Computed values

We ran r²SCAN on HSE06 geometries on the point defect Pd_Al in alpha-Al2O3 (charge -1, spin 1, about C3 symmetry, nucleus: Al with 6 O at 1.79 to 2.01 Å, 3.22 Å from the atom with the most spin, mean of 3 alike) (remark: the isotropic part lacks core polarization) and found that its a_iso(²⁷Al) is -1.77 MHz and its b(²⁷Al) = (A∥ − A_iso)/2 is 0.43 MHz.
When the Ti_Al-Ge_Al associate in AlN (charge +1, spin 1/2, about Cs symmetry, nucleus: Al with 4 N at 1.88 to 1.91 Å, 3.02 Å from the atom with the most spin) is calculated with PBEsol on HSE06 geometries (remark: the isotropic part lacks core polarization), the a_iso(²⁷Al) is 23.6 MHz and the b(²⁷Al) = (A∥ − A_iso)/2 is 0.80 MHz.